First-principles data

With PBEsol on HSE06 geometries, we obtain for Ru on In's site in bixbyite In2O3 in Ia-3 (charge +2, spin 3/2, on the In site with 6 O at a mean 2.18 Å, about S6 symmetry, nucleus: In with 6 O at 2.11 to 2.24 Å, 3.85 Å from the atom with the most spin, mean of 6 alike) (remark: the isotropic part lacks core polarization) a Fermi contact hyperfine parameter a of ¹¹⁵In of 6.61 MHz and a ¹¹⁵In dipolar hyperfine coupling T (A∥ = A_iso + 2T) of 0.79 MHz.